Q: What does GGA-PBEsol give for GdPdSn (P-62m, No. 189)?
A: The elastic constant C13 is 83.34 GPa, the elastic constant C33 is 133.6 GPa, the elastic constant C44 is 58.63 GPa, the largest spin moment on one atom is 7.002 μB, the Poisson's ratio (Hill average) is 0.302 and the longitudinal speed of sound in a polycrystal is 4.081 km/s.

Q: What does GGA-PBEsol give for Fe5Pb (P4/mmm, No. 123)?
A: The elastic constant C13 is 101.8 GPa, the elastic constant C33 is 139.5 GPa, the elastic constant C44 is 61.23 GPa, the largest spin moment on one atom is 2.596 μB, the Poisson's ratio (Hill average) is 0.337 and the longitudinal speed of sound in a polycrystal is 4.209 km/s.